Calculated properties

According to r2SCAN+rVV10 shifted to the HSE06 gap, PdCs2Br3Cl [Amm2] has a refractive index along the a axis at 589 nm of 1.64, a refractive index along the b axis at 589 nm of 1.90 and a c-axis refractive index at 589 nm of 1.86.

At the r2SCAN+rVV10 shifted to the HSE06 gap level, ZrNd2Rb2Se6 [C2/m] shows a n(589 nm, E ⊥ ab) of 2.39, a refractive index along the a axis at 589 nm of 2.73 and a refractive index along the b axis at 589 nm of 2.75.

According to r2SCAN+rVV10 shifted to the HSE06 gap, MoBr6 [R-3] has a real part of the refractive index at 589 nm with the electric field perpendicular to c of 1.96 and a c-axis refractive index at 589 nm of 1.60.

According to r2SCAN+U shifted to the HSE06 gap, Mn3Co3Cu2O16 [Cm] has a principal refractive index at 589 nm (axis inclined 25° to c) of 3.43, a principal refractive index at 589 nm (47° from b) of 3.40 and a n (λ = 589 nm, E at 39° to a) of 3.41.

At the r2SCAN+rVV10 shifted to the HSE06 gap level, lead caproate [P-1] shows a n (λ = 589 nm, E at 42° to a) of 1.66, a principal refractive index at 589 nm (axis inclined 47° to c) of 1.66 and a principal refractive index at 589 nm (axis inclined 45° to c) of 1.69.

At the r2SCAN shifted to the HSE06 gap level, TlGeSbO6 [P-31c] shows a real part of the refractive index at 589 nm with the electric field perpendicular to c of 2.17 and a c-axis refractive index at 589 nm of 2.20.

According to r2SCAN+U shifted to the HSE06 gap, Ag7CoF12 [P-1] has a principal refractive index at 589 nm (axis inclined 13° to c) of 0.68, a principal refractive index at 589 nm (33° from b) of 1.12 and a n (λ = 589 nm, E at 10° to a) of 1.68.

At the r2SCAN shifted to the HSE06 gap level, FeCu2SiS4 [I-42m] shows a real part of the refractive index at 589 nm with the electric field perpendicular to c of 2.70 and a c-axis refractive index at 589 nm of 2.79.

According to r2SCAN shifted to the HSE06 gap, lutetium carbodiimide [R32] has a real part of the refractive index at 589 nm with the electric field perpendicular to c of 1.74 and a c-axis refractive index at 589 nm of 2.39.

According to r2SCAN shifted to the HSE06 gap, potassium dititanate [C2/m] has a refractive index along the b axis at 589 nm of 1.80, a refractive index at 589 nm for light polarized almost perpendicular to the bc plane of 1.85 and a principal refractive index at 589 nm (axis inclined 8° to c) of 1.94.

At the r2SCAN+rVV10 shifted to the HSE06 gap level, K2GaAs2 [P21/c] shows a refractive index (589 nm, nearly ⊥ ab plane) of 2.30, a n (λ = 589 nm, E at 10° to a) of 3.08 and a refractive index along the b axis at 589 nm of 3.54.

According to r2SCAN shifted to the HSE06 gap, PdSrF4 [I4/mcm] has a real part of the refractive index at 589 nm with the electric field perpendicular to c of 1.60 and a c-axis refractive index at 589 nm of 1.65.

At the r2SCAN shifted to the HSE06 gap+SOC level, BiMgO5P [P2_1/c] shows a principal refractive index at 589 nm (axis inclined 43° to c) of 1.90, a n (λ = 589 nm, E at 20° to a) of 1.95 and a refractive index along the b axis at 589 nm of 1.96.

At the r2SCAN shifted to the HSE06 gap level, Nb3In2F9 [C2/m] shows a refractive index along the b axis at 589 nm of 4.64, a refractive index at 589 nm for light polarized almost perpendicular to the bc plane of 5.63 and a principal refractive index at 589 nm (axis inclined 6° to c) of 5.43.

According to r2SCAN+rVV10 shifted to the HSE06 gap, C15H12O2 [P2_1] has a principal refractive index at 589 nm (axis inclined 46° to c) of 1.79, a refractive index along the b axis at 589 nm of 1.80 and a n (λ = 589 nm, E at 42° to a) of 1.88.

At the r2SCAN shifted to the HSE06 gap level, CeOS [P4/nmm] shows a real part of the refractive index at 589 nm with the electric field perpendicular to c of 3.69 and a c-axis refractive index at 589 nm of 3.75.